1. thermal ALD recipe for Ir on Ir(211) (Ir(acac)3 dose, purge, HCOOH dose, purge), doses: 10 Pa for 2 s then 100 Pa for 10 s, with 5 s purges, acac: acetylacetonate: a mean-field microkinetic model on optB88-vdW//rev-vdW-DF2 (worse than guessing on published processes) (remark: this model missed its lab check; every site acts as a step edge in the model; the model has no sink for the precursor's carbon, so any that stays limits growth; self-limited growth, with solid C favoured) net number of Ir atoms deposited per unit area per cycle at 300 °C 0.96 atoms/nm²